First-principles data

CsGaBr4 [#62] by r²SCAN+D3(BJ)-ATM -> calculated smallest direct gap 4.019 eV
TaW2Mo5 [P42/mmc] by LAK -> density of states within about 0.4 eV of the Fermi level 0.429 states/eV per atom
Cd2HgSSe2(11-20) surface [#156], 6.4 Å thick film by vdW-DF-cx (remark: doubtful: it includes the strain energy of another functional's geometry) -> surface energy 0.42 J/m²
TaNbC2 [R3m], (11-20) surface, 4.6 Å film by N12 (remark: doubtful: it includes the strain energy of another functional's geometry) -> surface energy 3.58 J/m²
Sr2AgGa(0 1 0) surface [#38], 4.5 Å thick film by BLYP (remark: doubtful: it includes the strain energy of another functional's geometry) -> surface energy 0.55 J/m²
Hf3Zr2Mn(1 0 0) surface [#65], 7.3 Å thick film by TM -> density of states within about 0.2 eV of the Fermi level 1.568 states/eV per atom
LaVN2(10-10) surface [#152], 6.4 Å thick film by HSE12s (remark: doubtful: it includes the strain energy of another functional's geometry) -> surface energy 1.04 J/m²
Ba2LaRuO6 [#148], substitutional Pb impurity at the Ru site (Pb_Ru), 1 out of 4 by HSE06 hybrid DFT (remark: not the ground state; doubtful: it includes the strain energy of another functional's geometry) -> substitution energy 3.25 eV
Au3Sb2 [#14], substitutional Ag impurity at the Au site (Ag_Au) (6-fold site), 1 out of 18 by r2SCAN meta-GGA -> substitution energy 0.49 eV
FeAg3C6N6 [#162] by vdW-DF2 -> density of states within about 0.4 eV of the Fermi level 0.375 states/eV per atom, spin polarisation near the Fermi level -53.68 %, largest spin moment on one atom 0.739 μB
SrCa2Pd2 [P4/mbm], (100) surface, 11.8 Å film by DFT (PBEsol) -> work function 2.97 eV
G-phase MnAl12, substitutional Zn impurity at the Mn site (Zn_Mn), 1 out of 4 by mBEEF -> density of states within about 0.4 eV of the Fermi level 0.330 states/eV per atom